DFT results

r2SCAN gives Zn6HgO7 (space group R3) a maximum longitudinal piezoelectric constant e_33 of 1.25 C/m2, a d_33,max of 12.1 pC/N, a maximum longitudinal piezoelectric voltage coefficient of 88.4 mV m/N, a maximum shear-mode piezoelectric charge coefficient of 20.9 pC/N, a d_h of 0.9 pC/N and a largest squared coupling factor of the longitudinal thickness mode of 6.1 %.